First-principles data

monoclinic Al₃Ga₄As₇ (space group Cm, No. 8), Cm site ordering, fraction of unlike pairs = 52% / MACE-MPA-0 (machine-learned potential) / E − E(Cm order, 48% unlike pairs): -0.237 meV atom⁻¹